Compound & Functional & Remark & Minimum Ru distance at the step's foot [Å] & Bader partial charge at the base of the step [e] & Hirshfeld spin moment, absolute value, at the step's foot [Bohr magnetons] \\
\hline
isolated Ru adatom at the B step of Ru(0001) (triangular microfacet) whose edge row has Ge in every third site & DFT (PBEsol) & the adatom is metastable, as it's lower once it enters or rearranges the surface; functionals disagree on its spin; the added element's arrangement is assumed & 2.46 & -0.06 & 0.00 \\